Compound  Space group  Case  Functional  Result
ZnBeO$_2$  I$\bar{4}$2d  -  r2SCAN  bulk modulus 183 GPa
Ba$_6$Sb$_3$O$_2$  I4/mmm  -  r2SCAN, from the optical spectrum  plasma energy of the free electrons 1.56 eV
Sr$_3$WO$_6$  P2$_1$/c  -  a calculation of effective masses (r2SCAN on HSE06's structure, without spin-orbit coupling)  holes' distance to the next band at their edge 0.00 eV
CdIn$_{10}$S$_{16}$  P$\bar{4}$m2  NM calculation  r2SCAN  formation energy -0.77 eV per atom
fcc Ga  -  -  r2SCAN+rVV10  formation energy 0.13 eV per atom
AgZn2GaS4  I-4  temperature: 600, bands: hse06, carriers: holes, doping: 19  r2SCAN's bands fitted to HSE06's (with spin-orbit coupling)  band gap of the bands used, in HSE06 with spin-orbit coupling 2.48 eV
CaZn$_3$O$_4$  Cm  -  r2SCAN  bulk modulus 123 GPa
(221) Mg$_6$Au surface  Cmcm  -  r2SCAN  work function 3.70 eV